Simulation summary

ordered Ge0.75Si0.25 (#115), +4.5% uniaxial deformation along [001] by DFT-PBE => volume 23.5 Å³ per atom